{"formula": "4H-SiC(000-1), with one H on each top C atom, after adsorbing 2.0 O per nm²", "case": "reaction 1/2 O2(g) → O(surface), 0.98 nm² cell", "xc": "r2SCAN+rVV10", "remark": "this method missed its lab check on metals; a rebuilt layer, which a real surface needn't reach; on the hexagonally stacked one of this polytype's two terraces", "mean reaction energy (from zero up to this coverage) [eV]": -2.12, "mean reaction energy (from 1.0 per nm² up to this coverage) [eV]": -2.43}
{"formula": "initially bare Rh(100), after adsorbing 0.9 F per nm²", "case": "reaction F(g) → F(surface), 1.15 nm² cell", "xc": "RPBE//r2SCAN+rVV10", "remark": "r2SCAN+rVV10 missed its lab check", "mean reaction energy (from zero up to this coverage) [eV]": -3.48}
{"formula": "restructured hydroxylated hexagonal La2O3(0001) carrying OH, following ligand exchange of 2.5 OH nm⁻² for Cl", "case": "reaction OH(surface) + HCl(g) → Cl(surface) + H2O(g), 1.20 nm² supercell", "xc": "rev-vdW-DF2//r2SCAN+rVV10", "remark": "not checked against measurements; a rebuilt layer, which a real surface needn't reach", "mean reaction energy (from 0.8 per nm² up to this coverage) [eV]": -0.97}
{"formula": "rearranged form of bare β-Si3N4(0001), after replacing 2.7 N per nm² by 3 Br each", "case": "reaction N(surface) + 3 HBr(g) → 3 Br(surface) + NH3(g), 1.50 nm² cell", "xc": "rev-vdW-DF2//r2SCAN+rVV10", "remark": "not checked against measurements; a rebuilt layer, which a real surface needn't reach; its edge-sharing tetrahedra may be unusually reactive", "mean reaction energy (from zero up to this coverage) [eV]": -4.56, "mean reaction energy (from 2.0 per nm² up to this coverage) [eV]": 2.32}
{"formula": "Br/Mo(100) with 1.3 Br atoms nm⁻² adsorbed on the originally clean surface", "case": "reaction 1/2 Br2(g) → Br(surface), 0.79 nm² supercell", "xc": "rev-vdW-DF2//r2SCAN+rVV10", "remark": "r2SCAN+rVV10 missed its lab check; a rebuilt layer, which a real surface needn't reach; r2SCAN+rVV10's magnetism here may be an artefact", "mean reaction energy (from zero up to this coverage) [eV]": -2.97}
{"formula": "Br-covered Si(111) at 7.8 Br atoms/nm², starting from the clean (2×2) reconstruction with adatoms and rest atoms", "case": "reaction HBr(g) → Br(surface) + 1/2 H2(g), 1.53 nm² supercell", "xc": "HSE06//r2SCAN+rVV10", "remark": "r2SCAN+rVV10 missed its lab check on metals; a rebuilt layer, which a real surface needn't reach", "mean reaction energy (from zero up to this coverage) [eV]": -1.58}
{"formula": "F/Ir(100) with 27.2 F atoms nm⁻² adsorbed on the originally clean surface", "case": "reaction 1/2 F2(g) → F(surface), 1.18 nm² supercell", "xc": "rev-vdW-DF2//r2SCAN+rVV10", "remark": "r2SCAN+rVV10 missed its lab check; a rebuilt layer, which a real surface needn't reach", "mean reaction energy (from zero up to this coverage) [eV]": -2.05, "mean reaction energy (from 20.4 per nm² up to this coverage) [eV]": -1.60}